Calculated properties

Within r²SCAN, CdCoO2 (P-4m2, tetragonal) (remark: not the ground state) is found to have a magnetic moment of 0.8 μB/atom.
Within MACE-MPA-0 (machine-learned potential), Li8SrCdB4O12 (P2/m) is found to have a bulk modulus K of 73 GPa.
Within HSE06@PBE, MgCdZnO3 (P21, monoclinic) is found to have a calculated energy band gap of 2.4 eV.
VNb2TaO8 (P2/m, monoclinic) (under uniaxial strain of -2% in the [100] direction) was studied in MACE-MPA-0 (machine-learned potential), where its cell volume per atom equals 12 Å³ per atom.
AgBr (F-43m) was studied in GGA-PBE, where its calculated smallest direct gap equals 1.037 eV. In the lab, AgBr (phase not stated) shows a smallest direct gap of 4.44 eV (4.2 K, exciton peak plus binding energy, optical absorption).
2H-SnS2 (P-3m1) (-1.2% biaxial strain in the (0001) plane) was studied in revPBE+D3(BJ), where its cell volume per atom equals 21 Å³ per atom.
WMoS2Se2 (Cm) (+0.5% biaxial strain in the (100) plane) was studied in PET-MAD-S 1.6+D3(BJ) (machine-learned potential), where its cell volume per atom equals 19 Å³ per atom.
Within GGA-PBEsol, barium tin tetrafluoride (R-3m, rhombohedral) is found to have a cell volume per atom of 18 Å³ per atom.
Within r2SCAN+D3(BJ), carbon (Fd-3m, cubic) (ε_biax = +1% in the (111) plane) is found to have a softest optical mode frequency at q = 0 (negative if unstable) of 1297 cm-1.
Within GGA-PBE, BaAl2SnO6 (R32, rhombohedral) (at 4.5 GPa) is found to have an a-axis length of 5.364 angstrom, a length of lattice vector c of 13.41 angstrom, a theoretical density of 6.052 g/cm^3, an average nearest-neighbor distance ⟨d_NN⟩ of 2.007 angstrom, a minimum first-shell distance around Sn of 2.071 angstrom and a maximum first-shell Sn–neighbour separation r_max of 2.071 angstrom.
B2 AlPd (Pm-3m, cubic) (under uniaxial strain of +0.8% in the [110] direction) was studied in GGA-PBE, where its cell volume per atom equals 15 Å³ per atom.
CdZnTe2 (P-4m2, tetragonal) (-3% (001) biaxial strain, out-of-plane dimension fixed) was studied in GGA-PBE (remark: without LO-TO splitting), where its highest optical phonon frequency at Γ equals 178 cm-1.